A free-standing 0.66 nm thick (112) film of NbP (niobium phosphide) in I4_1md (6 atomic planes, asymmetric terminations, Nb-terminated upper surface with an ordered array of 3.4 N adatoms per nm², 300 K, current parallel to [1-10], site-projected within atomic spheres) was studied in r²SCAN (remark: magnetic here, unlike the bulk, perhaps spuriously; functionals differ widely on its moments), where its fraction of the ballistic conductance carried by the adsorbed N atoms equals 1.4 %, its layer-resolved ballistic conductance fraction (layer 1 from the top, Nb plane) equals 33.5 %, its layer-resolved ballistic conductance fraction (layer 2 from the top, P plane) equals 2.1 %, its layer-resolved ballistic conductance fraction (layer 3 from the top, Nb plane) equals 15.7 %, its layer-resolved ballistic conductance fraction (layer 4 from the top, P plane) equals 1.1 % and its layer-resolved ballistic conductance fraction (layer 5 from the top, Nb plane) equals 42.5 %.
Within r²SCAN, a free-standing 0.76 nm thick (111) film of CoSi in P213 (12 atomic layers, unlike faces with the top one Co-terminated and cut 0.71 Å above the next Si layer, with 3 N atoms/nm² adsorbed in an ordered layer on the top face, 300 K, current along [10-1], by projection on atomic spheres) (remark: magnetic here, unlike the bulk, perhaps spuriously; functionals differ widely on its moments) is found to have a fraction of the ballistic conductance carried by the adsorbed N atoms of 2.0 %, a layer-resolved ballistic conductance fraction (layer 1 from the top, Co plane) of 12.2 %, a layer-resolved ballistic conductance fraction (layer 2 from the top, Si plane) of 3.2 %, a layer-resolved ballistic conductance fraction (layer 3 from the top, Co plane) of 23.5 %, a layer-resolved ballistic conductance fraction (layer 4 from the top, Si plane) of 0.8 % and a layer-resolved ballistic conductance fraction (layer 5 from the top, Co plane) of 6.4 %.